With DFT (r2SCAN), we obtain for the 99Ru Mössbauer resonance in monoclinic La8Ru2In in C2/m a field gradient Vzz (Ru) of 6.83 ×10²¹ V/m².
Calculations on Cs2NaMoCl6 double perovskite with r2SCAN with spin–orbit coupling yield a magnetic anisotropy constant of 0.0018 MJ/m³ and a magnetic anisotropy energy of 0.0031 meV per magnetic atom.
With DFT (r2SCAN), we obtain for orthorhombic V6Mo5Pt in Immm a field gradient Vzz (Pt) of 3.86 ×10²¹ V/m² and a field gradient's asymmetry (Pt) of 0.28.
Calculations on monoclinic Hf4CoAuP2 in Pm with DFT (r2SCAN) yield a field gradient's asymmetry (Co) of 0.09, a field gradient Vzz (Au) of 28.2 ×10²¹ V/m² and a field gradient's asymmetry (Au) of 0.93.